We ran r2SCAN-D4//ωB97X-D3(BJ) on the gas-phase ion-pair process e⁻ + SeO(OH) → SeO⁺ + OH⁻ + e⁻ (remark: not checked against measurements) and found that its thermodynamic energy threshold E_thr at 0 K is 11.10 eV. When the appearance of Cl⁺ from gaseous POCl₃ under electron impact (co-products: POCl₂ + 2 e⁻) is calculated with CCSD(T)//ωB97X-D3(BJ) (remark: not checked against measurements), the thermodynamic energy threshold E_thr at 0 K is 16.58 eV. We ran ωB97M-V//ωB97X-D3(BJ) on the gas-phase dissociative electron attachment e⁻ + CoI3 → CoI2⁻ + I (remark: not checked against measurements; unsure, as CCSD(T) disagrees) and found that its thermodynamic energy threshold E_thr at 0 K is -2.42 eV. We ran ωB97M-V//ωB97X-D3(BJ) on dissociative electron attachment to gas-phase Fe(CO)₄ producing Fe(CO)₃⁻ and CO (remark: not checked against measurements; a ground state's spin is unsure) and found that its thermodynamic energy threshold E_thr at 0 K is -0.09 eV. We ran B2GP-PLYP-D3(BJ)//ωB97X-D3(BJ) on dissociative ionization of gaseous WBr by electron impact to form W⁺ + Br + 2 e⁻ (remark: not checked against measurements; includes a large, rough spin-orbit shift) and found that its thermodynamic energy threshold E_thr at 0 K is 11.28 eV. We ran B2GP-PLYP-D3(BJ)//ωB97X-D3(BJ) on the gas-phase ion-pair formation e⁻ + Ir(hfac)(cod) → Ir(cod)⁺ + hfac⁻ + e⁻ (cod: 1,5-cyclooctadiene, hfac: hexafluoroacetylacetonato) (remark: not checked against measurements) and found that its thermodynamic energy threshold E_thr at 0 K is 7.33 eV. When the gas-phase ion-pair formation e⁻ + TiMeF3 → TiMeF2⁺ + F⁻ + e⁻ is calculated with ωB97M-V//ωB97X-D3(BJ) (remark: not checked against measurements), the thermodynamic energy threshold E_thr at 0 K is 10.99 eV. We ran B2GP-PLYP-D3(BJ)//ωB97X-D3(BJ) on the gas-phase dissociative ionization e⁻ + Ge(dmamp) → Ge⁺ + dmamp + 2 e⁻ (dmamp: 1-dimethylamino-2-methyl-2-propoxo) (remark: not checked against measurements) and found that its thermodynamic energy threshold E_thr at 0 K is 12.21 eV. When the gas-phase ion-pair formation e⁻ + WO2Me → WO2⁻ + CH3⁺ + e⁻ is calculated with PBE0-D3(BJ)//ωB97X-D3(BJ) (remark: not checked against measurements), the thermodynamic energy threshold E_thr at 0 K is 11.33 eV. When the gas-phase dissociative ionization e⁻ + SiH3Ph → SiH2Ph⁺ + H + 2 e⁻ is calculated with B2GP-PLYP-D3(BJ)//ωB97X-D3(BJ) (remark: not checked against measurements), the thermodynamic energy threshold E_thr at 0 K is 10.43 eV. We ran B2GP-PLYP-D3(BJ)//ωB97X-D3(BJ) on the gas-phase dissociative electron attachment e⁻ + BMe2(OEt) → BMe(OEt)⁻ + CH3 (remark: not checked against measurements) and found that its thermodynamic energy threshold E_thr at 0 K is 4.21 eV. When the gas-phase ion-pair formation e⁻ + SiCl(NH2)3 → Si(NH2)3⁺ + Cl⁻ + e⁻ is calculated with B2GP-PLYP-D3(BJ)//ωB97X-D3(BJ) (remark: not checked against measurements), the thermodynamic energy threshold E_thr at 0 K is 6.84 eV. When the gas-phase dissociative electron attachment e⁻ + Ir(allyl)(CO)2 → Ir(CO)2⁻ + allyl is calculated with PBE0-D3(BJ)//ωB97X-D3(BJ) (remark: not checked against measurements), the thermodynamic energy threshold E_thr at 0 K is 1.42 eV. When the gas-phase dissociative electron attachment e⁻ + BMeF → BMe + F⁻ is calculated with PBE0-D3(BJ)//ωB97X-D3(BJ) (remark: not checked against measurements), the thermodynamic energy threshold E_thr at 0 K is 2.93 eV. We ran r2SCAN-D4//ωB97X-D3(BJ) on electron ionization of gaseous CF₃CH₂OCF₂CHF₂ with neutral loss of CF₃CH₂OCF₂ to leave CHF₂⁺ and 2 free electrons (parent molecule: 1,1,2,2-tetrafluoroethyl 2,2,2-trifluoroethyl ether) and found that its thermodynamic energy threshold E_thr at 0 K is 12.49 eV. When electron ionization of gaseous ZrF₄(PH₃) with neutral loss of ZrF₄ to leave PH₃⁺ and 2 free electrons is calculated with PBE0-D3(BJ)//ωB97X-D3(BJ) (remark: not checked against measurements), the thermodynamic energy threshold E_thr at 0 K is 10.10 eV.